Calculated properties

Within r²SCAN+rVV10, a free-standing (001) film of 6 cation layers cut from tetragonal (P42/nmc) HfO2 (indexed on a 3.6 × 3.6 × 5.2 Å cell, with 2 H2O taken up on each face per 25 Å² cell) (remark: not checked against measurements; the film left that phase as it relaxed, and what it became depends on the search; sensitive to the arrangement of H) is found to have an average bond length of 2-fold coordinated O at the surface with the lower vacuum level of 2.00 Å, a Bader charge averaged over O sites bound to 2 cations on the face of lower vacuum level of -1.28 e, an average bond length of 3-fold coordinated O at the surface with the lower vacuum level of 2.07 Å, a Bader charge averaged over O sites bound to 3 cations on the face of lower vacuum level of -1.29 e, an average bond length d of OH with 2 cation neighbors on the lower-vacuum-level side of 2.19 Å and an average net Bader charge of OH with 2 cation neighbors at the lower-vacuum-level surface of -0.69 e.